Computed values

When InGa4As5 (Cm) is calculated with r²SCAN, the E$_{f}$ is -0.4 eV per atom. We ran r²SCAN on Al$_{2}$NAs (R$\bar{3}$m) and found that its E$_{f}$ is -0.2 eV per atom.